[WC] NiAs-type ScTe (space group P63/mmc): average DOS within approximately ±0.4 eV of the Fermi level = 0.825 states/eV per atom
[r²SCAN+rVV10] AlB2-type yttrium diboride: average DOS within approximately ±0.4 eV of the Fermi level = 0.286 states/eV per atom
[PBEsol] Ga₃B₁₅P₁₇O (space group P31m, trigonal): average DOS within approximately ±0.4 eV of the Fermi level = 0.096 states/eV per atom
[r²SCAN+SOC] Y₂Rh₃Cu (space group R3̄m, rhombohedral), Au_Cu, 12.5% Au substitution: average DOS within approximately ±0.4 eV of the Fermi level = 0.703 states/eV per atom
[HISS] Sn₂Si₅C₂Ge₅ (space group P1, triclinic), neutral V_C (next to 3 Si and 1 Sn), 28-site supercell: average DOS within approximately ±0.4 eV of the Fermi level = 0.132 states/eV per atom
[optPBE-vdW] Pd13Ni2 (space group P-1), neutral Pd-on-Ni antisite, 30-atom cell: average DOS within approximately ±0.4 eV of the Fermi level = 1.632 states/eV per atom, spin polarisation of the electronic states near the Fermi level = -24.40 %, total spin magnetic moment of the cell = 10.12 μB, highest spin magnetic moment among all atomic sites = 0.943 μB
[r²SCAN+rVV10] RuCoNi₆Si₈ (space group Pm, monoclinic), Al_Si (site 7 of 8), sublattice concentration 1/16: average DOS within approximately ±0.4 eV of the Fermi level = 0.260 states/eV per atom
[PBEsol+SOC] CsRbRuCl₄Br₂ (space group I4̄m2, tetragonal): average DOS within approximately ±0.4 eV of the Fermi level = 0.451 states/eV per atom, highest spin magnetic moment among all atomic sites = 1.363 μB, maximum magnitude of the site-projected orbital moment = 0.225 μB, ΔH_mix relative to Rb₂RuCl₄Br₂ (I4/mmm) and Cs₂RuCl₄Br₂ (I4/mmm) = 1.996 meV per atom
[r2SCAN] FeIr₃ (space group Pm3̄m, cubic), In_Ir, sublattice concentration 1/24: average DOS within approximately ±0.4 eV of the Fermi level = 0.844 states/eV per atom, spin polarisation of the electronic states near the Fermi level = 19.96 %, highest spin magnetic moment among all atomic sites = 3.299 μB
[SG4] Y₂Fe₂CSi₂ (space group C2/m, monoclinic), Sn_Si, sublattice concentration 1/8: average DOS within approximately ±0.4 eV of the Fermi level = 0.508 states/eV per atom
[EV93] ZnNiGaO₄ (space group Imma, orthorhombic): average DOS within approximately ±0.4 eV of the Fermi level = 0.222 states/eV per atom, spin polarisation of the electronic states near the Fermi level = 94.42 %, highest spin magnetic moment among all atomic sites = 0.797 μB
[HSE06] D88 Zr₅Si₃, Pb_Si, 8.33% Pb substitution: average DOS within approximately ±0.4 eV of the Fermi level = 0.386 states/eV per atom
[HSE12] Ta2Si (space group I4/mcm): average DOS within approximately ±0.4 eV of the Fermi level = 0.377 states/eV per atom
[vdW-DF3-opt1] Heusler NbRu₂Al: average DOS within approximately ±0.4 eV of the Fermi level = 0.124 states/eV per atom
[PBEsol] TiNbCo4Ag2 (space group P-4m2), neutral Ti vacancy, 32-atom cell: average DOS within approximately ±0.4 eV of the Fermi level = 0.853 states/eV per atom, spin polarisation of the electronic states near the Fermi level = -55.78 %, total spin magnetic moment of the cell = 6.166 μB, highest spin magnetic moment among all atomic sites = 0.695 μB
[r²SCAN+rVV10] Mg₂Co₂Ge (space group P4/mbm, tetragonal), In_Ge, 25% In substitution (remark: doubtful: the run may have ended in a false, metastable or unconverged electronic or spin state): average DOS within approximately ±0.4 eV of the Fermi level = 0.607 states/eV per atom, spin polarisation of the electronic states near the Fermi level = -23.78 %, total spin magnetic moment of the cell = 6.971 μB, highest spin magnetic moment among all atomic sites = 1.098 μB
[r2SCAN] CaY₂InN (space group P4/mmm, tetragonal), Hf_Ca, 16.7% Hf substitution: average DOS within approximately ±0.4 eV of the Fermi level = 0.267 states/eV per atom
[OFR2] WGeSi (space group I4mm, tetragonal): average DOS within approximately ±0.4 eV of the Fermi level = 0.189 states/eV per atom
[r2SCAN] Zr₂CoNi (space group P2₁/m, monoclinic): average DOS within approximately ±0.4 eV of the Fermi level = 0.773 states/eV per atom
[HSE06] SrAg₃Ga₉ (space group P1̄, triclinic), neutral V_Ga (5-fold site), 26-site supercell (remark: doubtful: a label or description may not fit the structure that was computed): average DOS within approximately ±0.4 eV of the Fermi level = 0.278 states/eV per atom
[HSE06] Ca₂RhPt₃ (space group R3̄m, rhombohedral), neutral Cᵢ, 24-site supercell: average DOS within approximately ±0.4 eV of the Fermi level = 0.432 states/eV per atom
[optB88-vdW] Co₂Ru₄Ge₂Si (space group Amm2, orthorhombic): average DOS within approximately ±0.4 eV of the Fermi level = 1.136 states/eV per atom, spin polarisation of the electronic states near the Fermi level = -29.86 %, highest spin magnetic moment among all atomic sites = 1.520 μB
[r²SCAN+SOC] Rh2NiInB (space group P2/m): average DOS within approximately ±0.4 eV of the Fermi level = 0.360 states/eV per atom
[r²SCAN+D3(BJ)-ATM] Hf₃Zr₃Ti₂N₈ (space group Cm, monoclinic): average DOS within approximately ±0.4 eV of the Fermi level = 0.357 states/eV per atom
[r2SCAN] Ta₃W₂Mo₂ (space group Fmmm, orthorhombic): average DOS within approximately ±0.4 eV of the Fermi level = 0.610 states/eV per atom
[N12] ordered W₀.₅Mo₀.₅ (space group P4/nmm, tetragonal), neutral V_W (site 1 of 2), 32-site supercell: average DOS within approximately ±0.4 eV of the Fermi level = 0.566 states/eV per atom
[r2SCAN] Y₂Ni₄Ga₃Si (space group P4̄m2, tetragonal), neutral Ni_Ga (4-fold site), 30-site supercell: average DOS within approximately ±0.4 eV of the Fermi level = 0.634 states/eV per atom
[BLYP] δ-hafnium(III) nitride: average DOS within approximately ±0.4 eV of the Fermi level = 0.291 states/eV per atom
[r2SCAN] MgHf₄N₅ (space group I4/m, tetragonal), neutral V_Hf, 30-site supercell: average DOS within approximately ±0.4 eV of the Fermi level = 0.163 states/eV per atom
[r²SCAN+rVV10] Ti₉VSi₆ (space group P312, trigonal), neutral Vac_Ti (site 2 of 4), 32-site supercell: average DOS within approximately ±0.4 eV of the Fermi level = 0.629 states/eV per atom
[r2SCAN] TiMoMn₄ (space group F4̄3m, cubic), Fe_Mn, sublattice concentration 1/16: average DOS within approximately ±0.4 eV of the Fermi level = 1.341 states/eV per atom
[r2SCAN] TaTi5Fe2 (space group P-4m2): average DOS within approximately ±0.4 eV of the Fermi level = 1.332 states/eV per atom